Calculated properties

KGeAsCl2 (space group P-6m2) (at 1.5 GPa) was studied in PBE, where its mean atomic volume equals 28.7 Å³/atom. Within SevenNet-0 (machine-learned potential), In3NAs2 (space group Imm2) is found to have a mean atomic volume of 24.7 Å³/atom.